First-principles data

orthorhombic CaSnO3 [Pnma], carriers: electrons, per-atom: 0.05 / GGA-PBEsol / superconducting transition temperature at a doping of 0.05 electrons per atom 1.3 K / superconducting transition temperature from anisotropic theory with 0.05 added electrons per atom 1.3 K / e-ph coupling parameter at an excess electron concentration of 0.05 per atom 0.39 / α²F-weighted log-average phonon energy with 0.05 extra electrons per atom 35.9 meV
BaMg2Sb2 [P-3m1], carriers: electrons, per-atom: 0.05 / GGA-PBEsol / superconducting transition temperature at a doping of 0.05 electrons per atom 0.0 K / superconducting transition temperature from anisotropic theory with 0.05 added electrons per atom 0.0 K / e-ph coupling parameter at an excess electron concentration of 0.05 per atom 0.17 / α²F-weighted log-average phonon energy with 0.05 extra electrons per atom 12.3 meV